Computed values

Within HSE06, a neutral Si vacancy (site 1 of 2) in SiP2 (Pbam) (48-atom cell) (remark: doubtful: the moment doesn't fit the electron count, so bands are partly filled on this k-mesh) is found to have a theoretical gap between the highest occupied and lowest unoccupied levels of 0.000 eV, a total spin magnetic moment of the cell of 1 Bohr magnetons and a largest atomic spin magnetic moment of 0.188 Bohr magnetons.

Within PBE, LiPt2Sn(10-10) (P6_3/mmc) (3.9 Å thick film) is found to have an average distance from each atom to its closest neighbor of 2.598 Å, a separation of the film's two opposite outermost atomic planes of 2.499 Å and a minimum atomic pair distance r_min of 2.542 Å.